Computed values

## amorphous form of Ga₂O₃, O atom (neighbours Ga at 1.77 Å (which has 4 O), Ga at 1.78 Å (4 O); 1.89 Å from the defect) at an O vacancy (charge +2; the missing O was bonded to 3 Ga; nearest metals Ga at 2.4 Å, Ga at 2.7 Å, Ga at 2.8 Å, Ga at 3.0 Å and Ga at 3.0 Å), 1 eV broadening, energy scale calibrated to ZnO's measured peak
r2SCAN with half a core hole results
remark: not checked against measurements; a learned potential made the glass
maximum cross-section σ_max of the 1st of 5 O K-edge absorption peaks: 0.57 Mb
absolute height of the 2nd of 5 peaks in the oxygen K-edge absorption spectrum: 1.11 Mb
photoabsorption cross-section σ at the 3rd of 5 O K-edge peaks: 0.86 Mb
O K-edge absorption cross section at the 4th of 5 peaks: 0.70 Mb
O K-edge absorption cross section at the 5th of 5 peaks: 0.53 Mb

## a-InZnO (In:Zn = 5:1), O atom (neighbours Zn at 1.93 Å (which has 4 O), In at 2.07 Å (6 O), In at 2.10 Å (5 O)), defect-free, quenched sample 6, 1 eV broadening, energy scale calibrated to ZnO's measured peak
r2SCAN with a full core hole results
remark: not checked against measurements; a learned potential made the glass
maximum cross-section σ_max of the 1st of 4 O K-edge absorption peaks: 0.92 Mb
absolute height of the 2nd of 4 peaks in the oxygen K-edge absorption spectrum: 0.67 Mb
photoabsorption cross-section σ at the 3rd of 4 O K-edge peaks: 0.62 Mb
O K-edge absorption cross section at the 4th of 4 peaks: 0.37 Mb

## a-InZnO (In:Zn = 1:2), O atom (neighbours Zn at 2.00 Å (which has 4 O), In at 2.13 Å (5 O), In at 2.19 Å (6 O), In at 2.20 Å (5 O)), defect-free, quenched sample 4, 1 eV broadening, energy scale calibrated to ZnO's measured peak
r2SCAN with half a core hole results
remark: not checked against measurements; a learned potential made the glass
maximum cross-section σ_max of the 1st of 3 O K-edge absorption peaks: 1.17 Mb
absolute height of the 2nd of 3 peaks in the oxygen K-edge absorption spectrum: 0.79 Mb
photoabsorption cross-section σ at the 3rd of 3 O K-edge peaks: 0.81 Mb

## a-InGaO (In:Ga = 1:5), O atom (neighbours Ga at 1.81 Å (which has 4 O), Ga at 1.86 Å (4 O), Ga at 1.93 Å (5 O)), defect-free, quenched sample 5, 1 eV broadening, energy scale calibrated to ZnO's measured peak
r2SCAN with half a core hole results
remark: not checked against measurements; a learned potential made the glass
maximum cross-section σ_max of the 1st of 3 O K-edge absorption peaks: 1.04 Mb
absolute height of the 2nd of 3 peaks in the oxygen K-edge absorption spectrum: 1.06 Mb
photoabsorption cross-section σ at the 3rd of 3 O K-edge peaks: 0.59 Mb

## a-InZnO (In:Zn = 1:1), O atom (neighbours In at 2.14 Å (which has 5 O), In at 2.15 Å (4 O), In at 2.16 Å (4 O); 1.53 Å from the defect) at an O vacancy (charge +2; the missing O was bonded to 4 In; nearest metals In at 1.7 Å, In at 2.5 Å, In at 2.7 Å, In at 2.7 Å and Zn at 3.5 Å), 1 eV broadening, energy scale calibrated to ZnO's measured peak
r2SCAN with a full core hole results
remark: not checked against measurements; a learned potential made the glass; the structure isn't a minimum in HSE06
maximum cross-section σ_max of the 1st of 2 O K-edge absorption peaks: 1.38 Mb
absolute height of the 2nd of 2 peaks in the oxygen K-edge absorption spectrum: 0.65 Mb

## InGaZnO₄ (amorphous, low density, 5.24 g/cm³), O atom (neighbours Ga at 1.75 Å (which has 3 O), Zn at 1.98 Å (5 O), Zn at 2.01 Å (4 O); 3.06 Å from the defect) at an O vacancy (charge +2; the missing O was bonded to 2 Ga and 1 Zn; nearest metals Ga at 2.3 Å, Ga at 2.8 Å, Zn at 3.4 Å and In at 4.0 Å), 1 eV broadening, energy scale calibrated to ZnO's measured peak
r2SCAN with a full core hole results
remark: not checked against measurements; a learned potential made the glass
maximum cross-section σ_max of the 1st of 4 O K-edge absorption peaks: 0.52 Mb
absolute height of the 2nd of 4 peaks in the oxygen K-edge absorption spectrum: 0.84 Mb
photoabsorption cross-section σ at the 3rd of 4 O K-edge peaks: 0.67 Mb
O K-edge absorption cross section at the 4th of 4 peaks: 0.80 Mb

## non-crystalline In–Ga–Zn oxide with [In]:[Ga]:[Zn] = 3:2:1, O atom (neighbours Ga at 1.81 Å (which has 4 O), Zn at 1.98 Å (5 O), In at 2.09 Å (5 O); 2.96 Å from the defect) at an O vacancy (charge +2; the missing O was bonded to 3 In and 1 Ga; nearest metals Ga at 2.1 Å, In at 2.3 Å, In at 2.4 Å, In at 2.8 Å and Zn at 2.9 Å), 1 eV broadening, energy scale calibrated to ZnO's measured peak
LAK with a full core hole on r2SCAN geometries results
remark: not checked against measurements; a learned potential made the glass; includes a lasting rearrangement of the glass
maximum cross-section σ_max of the 1st of 3 O K-edge absorption peaks: 0.96 Mb
absolute height of the 2nd of 3 peaks in the oxygen K-edge absorption spectrum: 0.75 Mb
photoabsorption cross-section σ at the 3rd of 3 O K-edge peaks: 0.36 Mb

## a-InZnO (In:Zn = 1:3), O atom (neighbours Zn at 1.93 Å (which has 4 O), In at 2.07 Å (6 O), In at 2.12 Å (6 O)), defect-free, quenched sample 5, 1 eV broadening, energy scale calibrated to ZnO's measured peak
r2SCAN with half a core hole results
remark: not checked against measurements; a learned potential made the glass
maximum cross-section σ_max of the 1st of 4 O K-edge absorption peaks: 1.03 Mb
absolute height of the 2nd of 4 peaks in the oxygen K-edge absorption spectrum: 0.88 Mb
photoabsorption cross-section σ at the 3rd of 4 O K-edge peaks: 0.76 Mb
O K-edge absorption cross section at the 4th of 4 peaks: 0.42 Mb